Task: estimate the rev-vdW-DF2 result for Zr$_{2}$Pt$_{2}$Se$_{5}$Te$_{3}$ in P3m1.
Answer: density 7.532 g/cm³, mean nearest-neighbour distance 2.673 angstrom, unit-cell edge length a 3.866 angstrom, c-axis length 23.00 angstrom and mean bond length between the Zr site and its 6 nearest neighbours 2.764 angstrom

Q: What does HSE give for Na$_{4}$GaCl$_{5}$ in C2/m?
A: The density is 2.369 g/cm³, the mean nearest-neighbour distance is 2.831 angstrom, the unit-cell edge length a is 13.52 angstrom, the cell length b is 4.041 angstrom, the c-axis length is 10.01 angstrom and the β (conventional cell) is 119.7 °.